Simulation summary

| compound | space group | system | method | remark | result |
|---|---|---|---|---|---|
| triclinic C₇H₇NO₆Sr | P-1 | - | r2SCAN+rVV10 | - | E_exfol 33.8 meV Å⁻²; energy cost per atom of exfoliating a layer 49 meV atom⁻¹; E_exf (unrelaxed layer) 45.0 meV Å⁻²; monolayer IP 6.02 eV |
| monoclinic Se5 Te1 | C2 | substitutional I impurity at the Se site, 4c site at fractional coordinates (0.11, 0.61, 0.34), growth optimized for forming this defect | r2SCAN+rVV10 with HSE06 band edges | - | formation energy in the +1 charge state with the Fermi level at the valence band maximum 1.18 eV; formation energy in the 0 charge state with the Fermi level at the valence band maximum 2.02 eV; formation energy in the -1 charge state with the Fermi level at the valence band maximum 2.94 eV; formation energy in the -2 charge state with the Fermi level at the valence band maximum 4.34 eV; formation energy in the -3 charge state with the Fermi level at the valence band maximum 5.36 eV |
| orthorhombic K₂TiO₃ (potassium metatitanate) | Cmcm | substitutional Ta impurity at the Ti site | HSE | further charges may be stable | donor level (+/0) above Ev 4.32 eV; donor level (+/0) below Ec 0.88 eV |
| orthorhombic Br4 K1 Tl1 (1 0 1) | Pnna | K termination above Br | r2SCAN+rVV10 | - | outward relaxation of surface K atoms relative to the slab center -0.34 Å |
| rutile tin dioxide | - | Cl hopping between interstitial positions, 1- charge state | HSE | this method missed its lab check | migration energy Em parallel to [0 0 1] 0.16 eV |
| orthorhombic strontium stannate | Pnma | substitutional N impurity at the O site, Wyckoff 8d, x = 0.22, y = 0.54, z = 0.72 | r2SCAN with HSE06 band edges | - | no-phonon line energy for hole trapping by the defect in charge state -1 2.43 eV; Franck–Condon shift for hole capture at charge -1 0.96 eV; mean energy of the phonons coupled to hole capture by a centre of charge -1 50 meV; Huang–Rhys factor (lower bound) for hole capture in the -1 charge state 19.4; classical energy barrier for hole capture by multiphonon emission at charge -1 0.56 eV; peak emission energy Eem for hole capture at charge -1 (if radiative) 1.47 eV |
| tetragonal In5 Ti2 (1 1 0) | P4/mbm | TiIn₂ termination above 2 In | r²SCAN | - | half the trace of the surface stress tensor (tensile positive) 1.2 N/m |
| monoclinic ordered CdSnSb₀.₅P₁.₅ (2 0 -1) | C2 | half a layer of P termination above Sn, from the bulk band edges | r2SCAN+rVV10 | - | EA 4.40 eV |
| monoclinic Ba2 S4 Sn1 (0 1 0) | P2₁/c | S termination above S, from the bulk band edges | HSE | - | ionization energy 6.33 eV |
| cubic Pd3 S4 Y1 (1 1 1) | Pm-3n | Pd₃S₄ termination above Y and, on the other side, Y termination above Pd₃S₄ | r²SCAN | - | averaged surface energy E_surf 0.86 J/m^2; average isotropic surface stress (positive = tensile) 1.2 N/m |
| ZrSb2 | Pnnm | (110) surface, ending in Sb over Sb and Zr | r²SCAN | - | WF 4.14 eV |
| hexagonal La5 Sn3 (10-11) | P6₃/mcm | La termination above Sn | r²SCAN | - | local magnetic moment of the topmost La atoms 0.27 μ_B |